{"formula": "a free-standing (101) film of 6 cation layers cut from tetragonal (P42/nmc) HfO2", "case": "indexed on a 3.6 × 3.6 × 5.2 Å cell, with 2 H2O taken up on each face, doped with 2 Gd for Hf and 1 O vacancy per 45 Å² cell, dopants in the outermost cation layer at the face with the lower vacuum level before doping", "xc": "PBEsol on r2SCAN+rVV10 geometries", "remark": "the same calculation in r2SCAN+rVV10 missed its lab check; includes the doped film's leaving its phase; the doped film is only metastable with the dopants in the middle", "energy change on dopant segregation from the film center (negative if energetically preferred) [eV per Gd]": -0.242}